Simulation summary

Formula	Space group	Case	Method	Remark	Result
ZnGa23Nb5PO48	P1	-	r²SCAN	-	theoretical density 5.52 g/cm^3; energy relative to competing phases 59 meV/atom; cohesive energy 5.25 eV per atom
MnPdHg	Cc	-	r²SCAN	-	theoretical density 11.83 g/cm^3; cohesive energy 2.82 eV per atom; density of states at the Fermi level 0.334 per eV per atom
hexagonal VNi₂Be	P6₃/mmc, No. 194	-	PBEsol	-	E_form -0.2 eV per atom
B20 RhSn	-	(210) face	r²SCAN	-	surface energy σ 1.2 J/m2
rhombohedral TlBi₂Te₄	R3̄m, No. 166	-	r²SCAN+rVV10	-	theoretical density 7.92 g/cm^3; energy relative to competing phases 56 meV/atom; cohesive energy 2.73 eV per atom; density of states at the Fermi level 0.65 per eV per atom
orthorhombic Na₃Be₂ZnP₃	Cmcm, No. 63	-	r²SCAN	-	E_form -0.6 eV per atom
triclinic Sc₈Ti₇N₁₄	P1̄, No. 2	-	r²SCAN	-	bulk elastic modulus 226 GPa
zinc-blende MnSe	F4̄3m, No. 216	-	r²SCAN+rVV10	-	bulk elastic modulus 54 GPa
tetragonal Y₃Ni₈Ge₈	I4/mmm, No. 139	-	r²SCAN	-	theoretical density 7.58 g/cm^3; energy relative to competing phases 56 meV/atom; cohesive energy 4.81 eV per atom; density of states at the Fermi level 0.50 per eV per atom
Be3Hg2Si5As10	I-4	(101) surface	r²SCAN+rVV10	may be polar	surface energy σ 1.0 J/m2
Ag2Cu2Te3I2	P-3m1	(01-14) surface	r²SCAN+rVV10	perhaps lowered by a distortion	surface energy σ 0.3 J/m2
UHf3C4	Pm-3m	-	r²SCAN	-	shear modulus 143 GPa; E-modulus 354 GPa